Calculated properties

formula, space group, experiment, theory, formation energy per atom [eV per atom]
MnCo5Al4, P4/mmm, -, r²SCAN, -0.5
SrO2, I4/mmm, "formation enthalpy -153.6 kcal/mol, or -2.22 eV/atom (298 K)", HSEsol, -2.0